* gaseous Mo(NCMe)2, name: bis(acetonitrile)molybdenum: B2GP-PLYP-D3(BJ)//ωB97X-D3(BJ) (remark: not checked against measurements; the ion may have a lower form) electron affinity (adiabatic) 1.09 eV